Calculated properties

DFT-r2SCAN gives Ba6Ga2O8(O2) (space group I4/m) (temperature: 300) a κL along c at 300 K (r2SCAN-BTE) of 1.73 W m⁻¹ K⁻¹. a fit to the RPA's screening (on r2SCAN's bands) predicts that Ga2GeO5 (space group No. 2) has a screening wave vector of 1.45 Å⁻¹. DFT-r2SCAN gives the Pd5Te6 (021) surface (space group No. 12) a surface energy per unit area of 0.29 J m⁻². DFT-HSE06 predicts that spinel Ni2GeO4 has a HSE06-calculated position of the strongest infrared absorption line of 663 cm-1, a maximum IR mode intensity calculated with HSE06 of 1918 km/mol per formula unit, a volume-normalized sum of all IR mode intensities calculated with HSE06 of 56.20 km/mol per Å³, a HSE06 IR intensity ratio I_max/ΣI of 49 % and a highest zone-centre vibrational wavenumber from HSE06, excluding the LO shift of 770 cm-1. DFT-HSE06 gives AlVO3 (space group R-3) (temperature: 300) a fractional four-phonon scattering rate Γ4/Γ_tot of heat-carrying phonons at 300 K from the HSE06 Boltzmann transport equation (BTE) of 2.6 % and a phonon mean-free-path at a normalised accumulated thermal conductivity of 0.5 at 300 K (Peierls–Boltzmann equation, HSE06) of 48.0 nm. DFT-r2SCAN predicts that Cu3PSe2S2 (space group No. 31) (remark: without LO-TO splitting) has a highest optical phonon frequency at Γ of 429 cm-1. DFT-PBEsol gives the pyrochlore Ti2Sm2O7 (111) surface (remark: may be polar) a surface energy per unit area of 1.25 J m⁻². DFT-r2SCAN predicts that In2TeSe (space group P-6m2) has a cell volume per atom of 34.0 Å³ per atom. DFT-HSE06 predicts that Ga2SiS (space group No. 122) has a calculated VBM–CBM gap of 2.08 eV. DFT-r2SCAN predicts that the Co4Fe3Si (01-15) surface (space group No. 166) has a WF of 4.26 eV. DFT-r2SCAN predicts that rhombohedral ScCuO2 has a magnetization M of 0.00 μB/atom. DD-r2SCANH with spin-orbit coupling gives Cd2MgS3 (space group No. 36) a calculated VBM–CBM gap of 3.69 eV. When GaP (F-43m) is measured, the thermal conductivity is 0.77 W/(cm K) (cubic, 300 K) and the thermal conductivity is 0.77 W/(cm K) (300 K, n-type). DFT-r2SCAN gives GaP an a-axis lattice thermal conductivity at 300 K (r2SCAN, phonon BTE) of 102.06 W m⁻¹ K⁻¹, a lattice thermal conductivity along the b axis at 300 K (BTE, r2SCAN) of 102.06 W m⁻¹ K⁻¹, a κL along c at 300 K (r2SCAN-BTE) of 102.06 W m⁻¹ K⁻¹, a Λ50 at 300 K (phonon BTE, r2SCAN) of 726.5 nm, an average LTC at 300 K excluding isotope scattering, from r2SCAN Boltzmann transport calculations of 112.95 W m⁻¹ K⁻¹ and a Γ_4ph/Γ_total of heat-carrying phonons at 300 K (r2SCAN, BTE) of 14.8 %. r2SCAN+rVV10 gives RhSc4Te (space group No. 62) a ΔHf of -0.84 eV/atom. PBE0, of the electrons alone, at long wavelengths predicts that Ba3BP3O12 (space group No. 73) has an optical birefringence of 0.031 and a refractive index n of 1.611. DFT-r2SCAN predicts that rock-salt SrPo has an a-axis lattice thermal conductivity at 300 K (r2SCAN, phonon BTE) of 6.28 W m⁻¹ K⁻¹, a lattice thermal conductivity along the b axis at 300 K (BTE, r2SCAN) of 6.28 W m⁻¹ K⁻¹, a κL along c at 300 K (r2SCAN-BTE) of 6.28 W m⁻¹ K⁻¹, a Λ50 at 300 K (phonon BTE, r2SCAN) of 31.1 nm, an average LTC at 300 K excluding isotope scattering, from r2SCAN Boltzmann transport calculations of 6.29 W m⁻¹ K⁻¹ and a Γ_4ph/Γ_total of heat-carrying phonons at 300 K (r2SCAN, BTE) of 14.9 %. DFT-r2SCAN predicts that Pd3Li4 (space group No. 139) has a hyperbolic bandwidth of 0.00 eV, a metric chroma (C*) of 3, a L* value of 79, a redness (a*) of 1, a CIE b* of 2 and a lowest principal plasma energy of 5.45 eV. r2SCAN, Reuss's bound at 300 K predicts that Cr4SiSe8 (space group F-43m) has a Reuss bulk modulus KR at 300 K (r2SCAN) of 53.5 GPa. DFT-r2SCAN gives TaW5 (space group Cmmm) a mean interband contribution to Im ε between 800 and 2500 nm of 31.9, a spectrally averaged (700–1350 nm) volume-normalised absorption of a small nanosphere in water of 4.4 μm² per μm³ and a spectrally averaged (400–700 nm) volume-normalised absorption of a small nanosphere in water of 11.3 μm² per μm³. DFT-r2SCAN gives Cu3MgSc2 (space group No. 164) a D_calc of 5.16 g cm⁻³, an E_hull (compound itself excluded from the hull) of 11 meV/atom, a cohesive energy (E_coh) of 3.79 eV/atom and a total DOS at the Fermi energy of 0.60 per eV per atom. linear response in r2SCAN predicts that Hf4N3 (space group No. 12) has a λe-ph of 0.48. AMSET (on r2SCAN's bands) gives Zn3V2O8 (space group Cmce) an electron drift mobility in the photodiode of 3.5 cm²/(V s) and a μh (photodiode) of 6.8 cm²/(V s). DFT-r2SCAN gives Ta7P16O56 (space group No. 2) a ΔHf of -2.49 eV/atom. DFT-r2SCAN gives Ti3Co5B2 (space group P4/mbm) a D_calc of 7.06 g cm⁻³, an E_hull (compound itself excluded from the hull) of 15 meV/atom and a total DOS at the Fermi energy of 0.37 per eV per atom. r2SCAN+DMFT at 600 K gives cubic perovskite BaMoO3 (space group Pm-3m) (double counting: following, kelvin: 600) a relative DMFT spectral weight of the magnetic ions at the poorer gap edge (taken as 0 for no gap or a gap set by a wide band) of 0.00 %. DFT-r2SCAN predicts that TcCe2 (space group No. 139) has a ΔHf of -0.12 eV/atom. Boltzmann transport at a constant relaxation time (r2SCAN's bands fitted to HSE06's, with spin-orbit coupling) predicts that TiCu3CsSe4 (space group No. 11) has a maximum n-type power factor at 600 K (τ = 10 fs) of 15.2 μW/(cm K²), a maximum n-type power factor along the best axis at 600 K (τ = 10 fs) of 29.8 μW/(cm K²), a maximum p-type power factor at 600 K (τ = 10 fs) of 17.3 μW/(cm K²), a doping-optimized p-type power factor along the most favorable axis at 600 K for a 10 fs scattering time of 26.7 μW/(cm K²), a m*_cond (n-type, n = 10²¹ cm⁻³, T = 600 K) of 3.24 mₑ and a Seebeck coefficient at 600 K and an electron concentration of 10²¹ cm⁻³ in the constant relaxation time approximation of -131.1 uV/K. DFT-HSE06 predicts that SnAl2Ga2Sb2Se (space group No. 42) has a calculated minimum direct energy gap of 1.10 eV. DFT-r2SCAN predicts that Cd2Ti4O (space group No. 12) has a largest local moment of 0.59 μB, a μ0M of 0.00 T, a spin polarization ratio at the Fermi energy (absolute value) of 0.00 % and a min(E_non-FM) − EFM of -6 meV per magnetic atom. DFT-r2SCAN gives La6Al11NbO28 (space group C2) a magnetization M of 0.00 μB/atom. DFT-r2SCAN gives the zinc-blende CdSe (211) surface a surface energy per unit area of 0.52 J m⁻². DFT-r2SCAN predicts that the InCu3Te4 (101) surface (space group No. 115) has a surface energy per unit area of 0.34 J m⁻².